Simulation summary

| Crystal | Method | Remark | Thermochemical reaction threshold ΔE(0 K) [eV] |
|---|---|---|---|
| gas-phase dissociative ionization e⁻ + WO2(NEt2)2 → WO(NEt2)2⁺ + O + 2 e⁻ | ωB97M-V//ωB97X-D3(BJ) | not checked against measurements | 13.27 |
| gas-phase ion-pair formation e⁻ + La(NMe2)3 → La(NMe2)2⁺ + NMe2⁻ + e⁻ | r2SCAN-D4//ωB97X-D3(BJ) | not checked against measurements | 7.35 |
| the gas-phase dissociative ionization e⁻ + BMe3(PMe3) → BMe2(PMe3)⁺ + CH3 + 2 e⁻ | CCSD(T)//ωB97X-D3(BJ) | not checked against measurements | 8.44 |
| gas-phase electron-impact dissociative ionization e + CoBr(CO)3 → CoBr(CO)2⁺ + CO + 2e | CCSD(T)//ωB97X-D3(BJ) | not checked against measurements; some of this molecule's thresholds have a large triples correction; a ground state's spin is unsure | 9.71 |
| gas-phase dissociative ionization e⁻ + NbHEt4 → NbHEt3 + C2H5⁺ + 2 e⁻ | r2SCAN-D4//ωB97X-D3(BJ) | not checked against measurements | 10.08 |
| gas-phase dissociative ionization e⁻ + CrCp(NH2) → Cr(NH2) + Cp⁺ + 2 e⁻ | CCSD(T)//ωB97X-D3(BJ) | not checked against measurements | 12.21 |
| gas-phase dissociative electron attachment e⁻ + TeCl(OSiMe3) → Te(OSiMe3)⁻ + Cl | r2SCAN-D4//ωB97X-D3(BJ) | not checked against measurements | 0.80 |
| gas-phase dissociative ionization e⁻ + Cr(CO)5(SMe2) → Cr(CO)4(SMe2)⁺ + CO + 2 e⁻ | r2SCAN-D4//ωB97X-D3(BJ) | not checked against measurements; the double hybrid and the other functionals disagree; a ground state's spin is unsure | 9.03 |